Simulation summary

MgAl2 [Cmcm] by DFT (PBEsol) → D(E) averaged from about 0.2 eV below to about 0.2 eV above E_F 0.415 states/eV per atom
CSi3(11-20) slab [R3m], 8.3 Å thick by DFT (PBEsol) → work function φ 4.7 eV
ordered Hf0.5Zr3.5C3N [C2/m] by PET-OMat-S (machine-learned potential) → cell volume per atom 13 Å³/atom
GeSiN2O [Cm], chlorine dopant on an oxygen site (next to 2 Ge), 1 out of 6 by DFT (PBE) (remark: doubtful) → substitution energy 4.2 eV
2H-CuInO2(11-20) slab, 8.2 Å thick by DFT-LDA → surface energy per unit area 1.1 J m⁻²
Mo3ReS5Se3 [Pm] by DFT (r2SCAN) → D(E) averaged from about 0.4 eV below to about 0.4 eV above E_F 0.247 states/eV per atom
HfTiSi2 [P21/m], (010) surface, 9.3 Å film by DFT (PBEsol) (remark: doubtful: it includes the strain energy of another functional's geometry) → surface energy per unit area 2.1 J m⁻²
wurtzite CdSe(10-10) slab [P6_3mc], 7.6 Å thick by PET-MAD-S 1.6 (machine-learned potential) → surface energy per unit area 0.3 J m⁻²
Mo2Re [Fmmm], (100) surface, 7.8 Å film by vdW-DF-cx → work function φ 3.7 eV
LiSbTe2(11-20) slab [P-3m1], 6.4 Å thick by DFT (PBE) (remark: doubtful: the gap is so narrow that the bands may be crossed or inverted) → computed direct band gap 0.413 eV
Sn2BiNbO6 [R3] by DFT-LDA → electron band mass 1.18 m0
ordered InP0.5As0.5 [R3m] by DFT (PBE) → cell parameter a 4.294 Å, c-axis length 21.05 Å, density 4.973 g/cm3, nearest-neighbor distance averaged over all atoms 2.607 Å, minimum distance between any two atoms 2.584 Å
Co2Ni3Si10 [C2/m], neutral cobalt vacancy, 45-atom supercell, referenced to the pure elements by DFT (PBE) → defect formation energy 2.9 eV
ordered Mo0.5W0.5O3 [Amm2] by PET-OMAD-S (machine-learned potential) (remark: doubtful: the cell and its end members may not have kept one structure) → energy relative to the composition-weighted average of WO3 and MoO3 in their Cmcm forms 1.930 meV atom⁻¹
ordered In0.5Al0.5N [I-42d], neutral nitrogen vacancy, calculated in a cell of 32 atoms by r2SCAN+D4 → computed largest gap near E_F 1.880 eV, computed HOMO-LUMO energy gap ΔE_HL 0.000 eV [measured: In0.5Al0.5N (alloy, wurtzite, P63mc): optical gap = 2.56 eV (film, sputtered on sapphire, degenerate n-type 10^20-10^21 cm-3, Burstein-Moss shifted)]
TiW3 [Fm-3m] by MACE-MPA-0 (machine-learned potential) → formation energy -0.1 eV atom⁻¹